First-principles data

- gamma-iron: r2SCAN (remark: not the ground state) density of states within about 0.2 eV of the Fermi level 0.812 states/eV per atom, mean Fermi velocity 4.366 10⁵ m/s, spin polarisation near the Fermi level -68.26 %, largest spin moment on one atom 2.878 μB [observed: ordered moment = 0.7 μB (γ (fcc), for Fe, approximate, metastable γ-Fe at low temperature)]
- gallium arsenide (Ga<sub>4</sub>As) in No. 215, in the unit cell of Ga<sub>4</sub>P: PBEsol density of states within about 0.2 eV of the Fermi level 0.365 states/eV per atom
- ordered TiSi<sub>0.5</sub>Ge<sub>0.5</sub> in No. 51, +2% biaxial strain in (010), no Poisson relaxation: r2SCAN density of states within about 0.2 eV of the Fermi level 0.399 states/eV per atom, energy relative to the unstrained cell 11.63 meV/atom, mean in-plane stress, positive in tension 5.288 GPa
- ordered Ta<sub>0.5</sub>Nb<sub>0.5</sub>Ru in No. 123: LAK density of states within about 0.2 eV of the Fermi level 0.809 states/eV per atom
- GaSb in P4/mmm: r2SCAN density of states within about 0.2 eV of the Fermi level 0.439 states/eV per atom
- tin bismuth gold telluride (SnBiAuTe<sub>4</sub>), two-dimensional (2D) nanosheet: vdW-DF density of states within about 0.2 eV of the Fermi level 0.710 states/eV per atom
- tantalum tungsten selenide (TaWSe<sub>4</sub>) in No. 187, +4.5% isotropic strain within the (0001) plane: r2SCAN+rVV10 density of states within about 0.2 eV of the Fermi level 0.436 states/eV per atom
- intermetallic Pb<sub>2</sub>Al<sub>3</sub> in No. 71, in the unit cell of Ga<sub>2</sub>Al<sub>3</sub>: PBEsol density of states within about 0.2 eV of the Fermi level 0.396 states/eV per atom